Ba2La4CuPtO10 (Cmmm, orthorhombic) by HSE06 -> theoretical minimum direct band gap 3.36 eV, theoretical Eg (with SOC) 3.24 eV
CaPd2B (P6222) by r²SCAN -> dNN(Pd–B) 2.09 Å, dNN(Ca–B) 3.00 Å
C6H12CaMnO12 (C2/c, monoclinic) by r²SCAN+U+rVV10 -> mean atomic volume 9.1 Å3/atom
CsAg2Hg2F7 (I4/mmm) by r²SCAN -> electric field gradient Vzz at Cs -3.29 ×10²¹ V/m², quadrupole asymmetry parameter for cesium 0.00, Cs quadrupolar coupling constant CQ (absolute value) 0.273 MHz, maximum cesium nuclear quadrupole resonance (NQR) frequency 0.059 MHz, electric field gradient Vzz at Ag 2.85 ×10²¹ V/m², quadrupole asymmetry parameter for silver 0.00